crystal, space group, case, functional, remark, result
SrGa2Te4, I422, electrons in the conduction band, HSE06+SOC, -, Seebeck coefficient at 600 K (doping 1e+18 per cm³) -389 μV/K; Seebeck coefficient at 600 K (doping 1e+19 per cm³) -200 μV/K; Seebeck coefficient at 600 K (doping 1e+20 per cm³) -64 μV/K
TlSe-type InGaTe2, I4/mcm, holes, HSE06+SOC, -, Seebeck coefficient at 600 K (doping 1e+18 per cm³) 29 μV/K; Seebeck coefficient at 600 K (doping 1e+19 per cm³) 60 μV/K; Seebeck coefficient at 600 K (doping 1e+20 per cm³) 111 μV/K
Ge4Se3S, Pmn2_1, electrons in the conduction band, HSE06+SOC, -, Seebeck coefficient at 600 K (doping 1e+18 per cm³) -611 μV/K; Seebeck coefficient at 600 K (doping 1e+19 per cm³) -415 μV/K; Seebeck coefficient at 600 K (doping 1e+20 per cm³) -234 μV/K; Seebeck coefficient at 600 K (doping 1e+21 per cm³) -95 μV/K
In3GaF6, Fmmm, electrons in the conduction band, r²SCAN+SOC, -, Seebeck coefficient at 600 K (doping 1e+18 per cm³) -634 μV/K; Seebeck coefficient at 600 K (doping 1e+19 per cm³) -436 μV/K; Seebeck coefficient at 600 K (doping 1e+20 per cm³) -246 μV/K; Seebeck coefficient at 600 K (doping 1e+21 per cm³) -85 μV/K
YCuSeS, P3m1, holes, r²SCAN+SOC, -, Seebeck coefficient at 600 K (doping 1e+18 per cm³) 625 μV/K; Seebeck coefficient at 600 K (doping 1e+19 per cm³) 428 μV/K; Seebeck coefficient at 600 K (doping 1e+20 per cm³) 243 μV/K; Seebeck coefficient at 600 K (doping 1e+21 per cm³) 107 μV/K
Hg3ZnS4, P-43m, electrons in the conduction band, HSE06+SOC, -, Seebeck coefficient at 600 K (doping 1e+18 per cm³) -299 μV/K; Seebeck coefficient at 600 K (doping 1e+19 per cm³) -129 μV/K
K2Cd(SeO3)2, R-3m, holes, HSE06+SOC, "The holes are so heavy that they may hop rather than move in bands, which the calculation assumes", Seebeck coefficient at 600 K (doping 1e+18 per cm³) 820 μV/K; Seebeck coefficient at 600 K (doping 1e+19 per cm³) 622 μV/K; Seebeck coefficient at 600 K (doping 1e+20 per cm³) 423 μV/K; Seebeck coefficient at 600 K (doping 1e+21 per cm³) 220 μV/K
CaGa2SnO6, R-3, holes, r²SCAN+SOC, -, Seebeck coefficient at 600 K (doping 1e+18 per cm³) 894 μV/K; Seebeck coefficient at 600 K (doping 1e+19 per cm³) 696 μV/K; Seebeck coefficient at 600 K (doping 1e+20 per cm³) 498 μV/K; Seebeck coefficient at 600 K (doping 1e+21 per cm³) 300 μV/K
Zn3WN4, Pmn2_1, electrons in the conduction band, HSE06+SOC, -, Seebeck coefficient at 600 K (doping 1e+18 per cm³) -752 μV/K; Seebeck coefficient at 600 K (doping 1e+19 per cm³) -554 μV/K; Seebeck coefficient at 600 K (doping 1e+20 per cm³) -359 μV/K; Seebeck coefficient at 600 K (doping 1e+21 per cm³) -180 μV/K
NH4Ge3O4(BO4), P-1, electrons in the conduction band, HSE06+SOC, -, Seebeck coefficient at 600 K (doping 1e+18 per cm³) -493 μV/K; Seebeck coefficient at 600 K (doping 1e+19 per cm³) -298 μV/K; Seebeck coefficient at 600 K (doping 1e+20 per cm³) -124 μV/K
SrCa(O2)2, C2, holes, r²SCAN+SOC, -, Seebeck coefficient at 600 K (doping 1e+18 per cm³) 743 μV/K; Seebeck coefficient at 600 K (doping 1e+19 per cm³) 546 μV/K; Seebeck coefficient at 600 K (doping 1e+20 per cm³) 352 μV/K; Seebeck coefficient at 600 K (doping 1e+21 per cm³) 188 μV/K
Cu4SiP8, I4_1/a, electrons in the conduction band, HSE06+SOC, -, Seebeck coefficient at 600 K (doping 1e+18 per cm³) -667 μV/K; Seebeck coefficient at 600 K (doping 1e+19 per cm³) -469 μV/K; Seebeck coefficient at 600 K (doping 1e+20 per cm³) -278 μV/K; Seebeck coefficient at 600 K (doping 1e+21 per cm³) -108 μV/K
Al5C3N, P6_3/mmc, electrons in the conduction band, r²SCAN+SOC, -, Seebeck coefficient at 600 K (doping 1e+18 per cm³) -570 μV/K; Seebeck coefficient at 600 K (doping 1e+19 per cm³) -373 μV/K; Seebeck coefficient at 600 K (doping 1e+20 per cm³) -188 μV/K; Seebeck coefficient at 600 K (doping 1e+21 per cm³) -54 μV/K
NaBaBi, P-62m, holes, r²SCAN+SOC, "The undoped crystal's own electrons and holes change the coefficient by 10 μV/K or more up to 10¹⁸ per cm³ at 600 K and up to 10¹⁹ at 900 K, and the second set's often at heavier doping and lower temperature too. Those values, of which some even have their sign reversed, hang on the gap, and on giving electrons and holes the same relaxation time. r2SCAN usually makes a gap too narrow. HSE06 gives these bands a gap of 0.47 eV", Seebeck coefficient at 600 K (doping 1e+18 per cm³) 499 μV/K; Seebeck coefficient at 600 K (doping 1e+19 per cm³) 320 μV/K; Seebeck coefficient at 600 K (doping 1e+20 per cm³) 168 μV/K; Seebeck coefficient at 600 K (doping 1e+21 per cm³) 63 μV/K
scandium niobate (ScNbO4), Pnc2, holes, r²SCAN+SOC, "The holes are so heavy that they may hop rather than move in bands, which the calculation assumes", Seebeck coefficient at 600 K (doping 1e+18 per cm³) 840 μV/K; Seebeck coefficient at 600 K (doping 1e+19 per cm³) 642 μV/K; Seebeck coefficient at 600 K (doping 1e+20 per cm³) 444 μV/K; Seebeck coefficient at 600 K (doping 1e+21 per cm³) 248 μV/K
BiO2, C2/c, holes, r²SCAN+SOC, -, Seebeck coefficient at 600 K (doping 1e+18 per cm³) 805 μV/K; Seebeck coefficient at 600 K (doping 1e+19 per cm³) 606 μV/K; Seebeck coefficient at 600 K (doping 1e+20 per cm³) 408 μV/K; Seebeck coefficient at 600 K (doping 1e+21 per cm³) 210 μV/K
BaRh2Si9, C2/c, holes, r²SCAN+SOC, "The undoped crystal's own electrons and holes change the coefficient by 10 μV/K or more up to 10¹⁹ per cm³ at 300 K, up to 10²⁰ at 600 K and up to 10²⁰ at 900 K, and the second set's often at heavier doping and lower temperature too. Those values hang on the gap, and on giving electrons and holes the same relaxation time. HSE06 gives these bands a gap of 0.33 eV", Seebeck coefficient at 600 K (doping 1e+18 per cm³) 100 μV/K; Seebeck coefficient at 600 K (doping 1e+19 per cm³) 137 μV/K; Seebeck coefficient at 600 K (doping 1e+20 per cm³) 228 μV/K; Seebeck coefficient at 600 K (doping 1e+21 per cm³) 100 μV/K
LaMoO5, P2_1/c, electrons in the conduction band, r²SCAN+SOC, -, Seebeck coefficient at 600 K (doping 1e+18 per cm³) -730 μV/K; Seebeck coefficient at 600 K (doping 1e+19 per cm³) -531 μV/K; Seebeck coefficient at 600 K (doping 1e+20 per cm³) -333 μV/K; Seebeck coefficient at 600 K (doping 1e+21 per cm³) -141 μV/K
Sr3CaF8, I4/mmm, electrons in the conduction band, r²SCAN+SOC, -, Seebeck coefficient at 600 K (doping 1e+18 per cm³) -506 μV/K; Seebeck coefficient at 600 K (doping 1e+19 per cm³) -310 μV/K; Seebeck coefficient at 600 K (doping 1e+20 per cm³) -133 μV/K
BaSn2O2(OH)2, P2_1/m, holes, HSE06+SOC, -, Seebeck coefficient at 600 K (doping 1e+18 per cm³) 675 μV/K; Seebeck coefficient at 600 K (doping 1e+19 per cm³) 477 μV/K; Seebeck coefficient at 600 K (doping 1e+20 per cm³) 280 μV/K; Seebeck coefficient at 600 K (doping 1e+21 per cm³) 97 μV/K
Cu3POSe3, Cm, electrons in the conduction band, HSE06+SOC, -, Seebeck coefficient at 600 K (doping 1e+18 per cm³) -470 μV/K; Seebeck coefficient at 600 K (doping 1e+19 per cm³) -284 μV/K; Seebeck coefficient at 600 K (doping 1e+20 per cm³) -160 μV/K; Seebeck coefficient at 600 K (doping 1e+21 per cm³) -72 μV/K
CuCdAlS3, Cm, holes, HSE06+SOC, -, Seebeck coefficient at 600 K (doping 1e+18 per cm³) 659 μV/K; Seebeck coefficient at 600 K (doping 1e+19 per cm³) 460 μV/K; Seebeck coefficient at 600 K (doping 1e+20 per cm³) 262 μV/K; Seebeck coefficient at 600 K (doping 1e+21 per cm³) 80 μV/K
copper(I) chloride (CuCl), Pa-3, electrons in the conduction band, HSE06+SOC, -, Seebeck coefficient at 600 K (doping 1e+18 per cm³) -428 μV/K; Seebeck coefficient at 600 K (doping 1e+19 per cm³) -236 μV/K; Seebeck coefficient at 600 K (doping 1e+20 per cm³) -83 μV/K
CaMg3O4, Cmmm, holes, HSE06+SOC, -, Seebeck coefficient at 600 K (doping 1e+18 per cm³) 734 μV/K; Seebeck coefficient at 600 K (doping 1e+19 per cm³) 537 μV/K; Seebeck coefficient at 600 K (doping 1e+20 per cm³) 344 μV/K; Seebeck coefficient at 600 K (doping 1e+21 per cm³) 178 μV/K